{"formula": "Ti6Ir7Al16", "sg": "Fm-3m", "xc": "AM05", "remark": "doubtful", "density of electronic states g(E) within roughly 0.4 eV on either side of the Fermi level [states/eV per atom]": 0.536}
{"formula": "FeSi-type AlPd", "case": "tin substituting for palladium (Sn_Pd), 1 in 32", "xc": "PBEsol", "density of electronic states g(E) within roughly 0.4 eV on either side of the Fermi level [states/eV per atom]": 0.166}
{"formula": "MgPdGa", "sg": "P-6m2", "xc": "HSE06", "remark": "doubtful", "density of electronic states g(E) within roughly 0.4 eV on either side of the Fermi level [states/eV per atom]": 0.267}
{"formula": "Sc5HfZn6", "case": "(010) film, about 14 Å thick ({110} on the underlying cubic axes), with Y for the outermost Sc", "xc": "r2SCAN", "work function Φ [eV]": 3.08}
{"formula": "GaAlS3", "case": "neutral S vacancy (next to 2 Al and 1 Ga) in a sheet, 20-atom cell", "xc": "HSE06", "calculated maximum bandgap in the neighbourhood of the Fermi energy [eV]": 2.563, "calculated energy separation between the highest filled and lowest empty states [eV]": 2.563}
{"formula": "Fe5Ni3PdPt", "sg": "Amm2", "case": "(010) surface, 5.4 Å film", "xc": "PET-OMat-S (machine-learned potential)", "γ_surf [J/m²]": 2.26}
{"formula": "TiPdTe4", "sg": "P-3m1", "case": "Pb substituting for Ti, 1 in 4", "xc": "r2SCAN+SOC", "density of electronic states g(E) within roughly 0.4 eV on either side of the Fermi level [states/eV per atom]": 0.394}
{"formula": "Cu8In3Sn", "sg": "Cm", "xc": "HISS", "density of electronic states g(E) within roughly 0.4 eV on either side of the Fermi level [states/eV per atom]": 0.146}
{"formula": "Ga3Pt4SnSr2", "sg": "P-4m2", "xc": "r2SCAN", "lattice parameter along the a axis [Å]": 4.495, "lattice parameter c [Å]": 10.20}
{"formula": "magnesium cyanamide (MgCN2)", "sg": "R-3m", "case": "manganese substituting for magnesium (Mn_Mg), 1 in 8", "xc": "HSE06", "remark": "doubtful: it includes the strain energy of another functional's geometry", "substitutional energy [eV]": 1.43}
{"formula": "Ca4S3", "sg": "R-3m", "case": "(10-11) surface, 10.2 Å film", "xc": "LDA", "work function Φ [eV]": 3.84}
{"formula": "I2NbSSe", "sg": "P-1", "case": "freestanding sheet, 2 layers", "xc": "rVV10", "E_vac − E_VBM [eV]": 5.26}